Calculated properties

[r²SCAN+rVV10] Hf monomer at an A step (square microfacet) on Au(111) (remark: this method missed its lab check on metal adatoms; one such structure, met by chance): adsorption energy from the free atom, once it has entered or rearranged the surface = -8.436 eV
[r²SCAN+rVV10] Ni_1 on Al(110) (remark: this method missed its lab check on metal adatoms; one such structure, met by chance): adsorption energy from the free atom, once it has entered or rearranged the surface = -5.507 eV